{"formula": "Mo(110) with 0.5 ML O in threefold hollows, (2×1)", "case": "one impact of a neutral 25 eV Kr atom, incident along the normal, aimed at a point 0.1 Å from the highest Mo atom, on a line that passes 1.77 Å from O 1.1 Å above the top and 1.78 Å from O 1.1 Å above the top, slab at 0 K", "xc": "PBEsol on r²SCAN geometries", "remark": "not checked against measurements; one trajectory, not a mean", "permanent energy change of the relaxed substrate and any sputtered or scattered species at rest, referenced to the unbombarded substrate and free projectile [eV]": 0.34}